With r²SCAN, we obtain for BaPd₂SnAs in P4/nmm a D(EF) of 0.51 per eV per atom.

Calculations on Sc₂AuAl₃ in R3̄m with r²SCAN yield a Sc 3d projected DOS at the Fermi level (states/eV per Sc atom) of 1.11, an Au 5d projected DOS at the Fermi level (states/eV per Au atom) of 0.12 and an Al 3p projected DOS at the Fermi level (states/eV per Al atom) of 0.26.

Calculations on La2Pt5B in I4mm with r²SCAN yield a L* (CIELAB colour) of 78, a colour parameter a* of -2, a CIELAB b* of 9 and a CIE 1976 a,b chroma of 9.

Calculations on Tl₂Mg₃Br₈ in C2/m with r2SCAN+rVV10 yield an average volume per atom of 31.3 A^3/atom.

Calculations on PbIn₂Br₆ in R3 with r2SCAN+rVV10 shifted to the HSE06 gap yield a refractive index at 589 nm (E ⊥ c) of 2.26 and a nc(589 nm) of 2.24.

With r2SCAN+rVV10, we obtain for Rb₃CeAc₂S₆ in C2/m a conduction-band effective mass of 11.00 m_0.

With r²SCAN, we obtain for Sr3Au3Al2 in Cmcm an occupation n_5d per Au atom of 9.7, an Au 5d-band center vs. EF (occupied states) of -4.92 eV, an occupation n_3p per Al atom of 2.7 and an Al 3p-band center vs. EF (occupied states) of -2.53 eV.

With r²SCAN, we obtain for Ca8Ni2Ag in P-1 a dNN(Ni–Ni) of 2.33 angstrom, a Ca–Ni nearest-neighbor distance of 2.81 angstrom and a Ca–Ag nearest-neighbor distance of 3.00 angstrom.

Calculations on PrPdI in P3̄m1 with r2SCAN+rVV10 shifted to the HSE06 gap yield a n∞ of 3.93, an ε∞ of 15.4, a refractive index at 589 nm of 2.55, a birefringence in the long-wavelength limit of 1.082, a refractive-index anisotropy at 589 nm of 0.084 and a photon energy hν at the 1 per micron onset of direct absorption of 0.88 eV.

With r²SCAN, we obtain for YSc₂SnN in P4/mmm an occupation n_4d per Y atom of 2.1, an Y 4d-band center vs. EF (occupied states) of -2.93 eV, an occupation n_3d per Sc atom of 1.8, a Sc 3d-band center vs. EF (occupied states) of -2.35 eV, an occupation n_5s per Sn atom of 1.3 and a Sn 5s-band center vs. EF (occupied states) of -8.37 eV.

Calculations on Hf₄CNS₂ in P3̄m1 with r²SCAN yield an occupation n_3p per S atom of 4.5 and a S 3p-band center vs. EF (occupied states) of -5.97 eV.

With r²SCAN, we obtain for ScHfIn in I4mm a plasma energy of 3.96 eV, a vF,rms of 4.63 ×10⁵ m/s, a product of resistivity and mean free path of 16.0 ×10⁻¹⁶ Ω m², a smallest intraband plasma frequency of 2.18 eV, a maximum Drude plasma frequency of 4.60 eV and an electrical resistivity times electron mean free path (ρ·λ) for transport along the best axis of 12.4 ×10⁻¹⁶ Ω m².